DFT results

| Crystal | Symmetry | Case | Theory | Remark | ΔE_f [eV] |
|---|---|---|---|---|---|
| In3AlSb4 | #5 | neutral Al vacancy, 48-atom simulation cell, with respect to the elemental phases | DFT-r2SCAN | doubtful | 2.68 |